Si(100)-(2×1), with one H on each dimer atom, reaction Si-H* + InMe3 → Si-InMe2* + CH4 (ligand exchange on a hydrogen-ended surface), 1.18 nm² cell; transition-state theory on rev-vdW-DF2//r2SCAN+rVV10 (remark: not checked against measurements); log10 of the surface reaction rate constant in s⁻¹, starting from the adsorbed state, at 300 °C 3.7; log10 of the surface reaction rate constant in s⁻¹, starting from the adsorbed state, at 400 °C 4.9